Calculated properties

Ag2Au2In in C2/m by r²SCAN → electrons per atom (filled shells, Ag 4d) 9.8, band centre from the Fermi level (filled shells, Ag 4d) -4.95 eV, electrons per atom (filled shells, Au 5d) 9.7, band centre from the Fermi level (filled shells, Au 5d) -4.64 eV, electrons per atom (filled shells, In 5s) 1.4, band centre from the Fermi level (filled shells, In 5s) -6.02 eV
C₄H₈CdCl₂N₈ in P2₁/c by r²SCAN+rVV10 → shear modulus 9.8 GPa, Young's modulus 25.3 GPa, Poisson ratio 0.30, density 2.25 g/cm³, hydrostatic bulk modulus 17.6 GPa, universal anisotropy index 2.9
Ba3Mn2TaO9 in C2/m by r²SCAN+U → quadrupole coupling size (Ta) 1425 MHz, highest NQR line (Ta) 305 MHz
CsYTe4 in P4/nbm by r²SCAN+rVV10 → electrons per atom (filled shells, Cs 5p) 6.0, band centre from the valence band top (filled shells, Cs 5p) -9.45 eV, electrons per atom (filled shells, Y 4d) 1.9, electrons per atom (filled shells, Te 5s) 1.8, band centre from the valence band top (filled shells, Te 5s) -11.52 eV, electrons per atom (filled shells, Te 5p) 4.4
K₂BaCdBiSb in Pmc2₁ by r²SCAN+rVV10 → field gradient Vzz (Bi) -50.4 ×10²¹ V/m², field gradient's asymmetry (Bi) 0.75, quadrupole coupling size (Bi) 515 MHz, highest NQR line (Bi) 81.8 MHz, field gradient Vzz (Sb) -23.8 ×10²¹ V/m², field gradient's asymmetry (Sb) 0.92
Ba₄InP₄ in P4₂/nmc by r²SCAN+rVV10 → plasma frequency 1.64 eV, rms Fermi velocity 1.93 ×10⁵ m/s, resistivity times mean free path 36.5 ×10⁻¹⁶ Ω m², lowest plasma frequency 1.58 eV, highest plasma frequency 1.68 eV, resistivity times mean free path along best axis 35.5 ×10⁻¹⁶ Ω m²
Cu2RuGa in P4/mmm, 99Ru Mössbauer spectrum by r²SCAN → isomer shift against Ru metal (Ru) -0.56 mm/s, quadrupole coupling (Ru) -0.69 mm/s, field gradient Vzz (Ru) -8.86 ×10²¹ V/m², field gradient's asymmetry (Ru) 0.00
CuGaCOCl₄ in P-1 by r²SCAN+rVV10 → mean electron mass 1.90 electron masses
LuMo6S8 in R-3 by r²SCAN → electrons per atom (filled shells, Lu 5d) 1.7, electrons per atom (filled shells, Lu 4f) 14, band centre from the Fermi level (filled shells, Lu 4f) -5.93 eV, electrons per atom (filled shells, Mo 4d) 5.2, band centre from the Fermi level (filled shells, Mo 4d) -2.65 eV, electrons per atom (filled shells, S 3p) 4.5
CaHf₂Zn₉ in R-3m by r²SCAN → mean Bader charge (Ca) 1.35 e, mean Bader charge (Hf) 1.19 e, mean Bader charge (Zn) -0.41 e
Ta₃CAs in Cmcm by r²SCAN → nearest neighbours (Ta–C) 2.11 Å, nearest neighbours (Ta–As) 2.62 Å
Zn₂CoPoO₆ in C2/c by r²SCAN+U → quadrupole coupling size (Co) 97.5 MHz, highest NQR line (Co) 19.3 MHz, field gradient Vzz (Po) -12.7 ×10²¹ V/m², field gradient's asymmetry (Po) 0.08
TaO2 in Pbca by r²SCAN → elastic constant (C44) 193 GPa, elastic constant (C55) 73.8 GPa, elastic constant (C66) 152 GPa
Sr₄GaON₃ in Pbca by r²SCAN → hole mass (along c) 0.67 m_e, hole mass (along a) 0.68 m_e
KLi₂CrH₆ in Pnnm by r²SCAN → mean electron mass 3.10 electron masses
Li₃La₂CeS₆ in C2/m by r²SCAN → mean electron mass 0.70 electron masses